formula	symmetry	system	theory	E_vac − E_F [eV]
orthorhombic ordered WGe₀.₅Si₁.₅(010) slab	Amm2	9.2 Å film	DFT (PBEsol)	4.48